Ba₃SrSb₂O₉ (P1̄, triclinic) | r2SCAN | elastic constant C45 9.4 GPa | elastic constant C46 -0.6 GPa | elastic constant C56 4.0 GPa